DFT results

(110) cubic MgRhRuSi surface [#216], film 8.4 angstroms in thickness by HSE06 (remark: doubtful) → near-Fermi-level density of states (DOS, window half-width ≈ 0.2 eV) 0.353 states/eV per atom
tetragonal Ag4Ca5Zn [#123] by r2SCAN+rVV10 → near-Fermi-level density of states (DOS, window half-width ≈ 0.2 eV) 0.696 states/eV per atom
(100) tetragonal As2Fe4Sc surface [#136], film 3.5 angstroms in thickness by r2SCAN → near-Fermi-level density of states (DOS, window half-width ≈ 0.2 eV) 0.821 states/eV per atom, spin polarization around the Fermi energy -42.69 %, largest on-site spin moment 2.960 Bohr magnetons
(11-20) rhombohedral PdSr2Zn surface [#160], film 6.6 angstroms in thickness by HSE06 → near-Fermi-level density of states (DOS, window half-width ≈ 0.2 eV) 0.550 states/eV per atom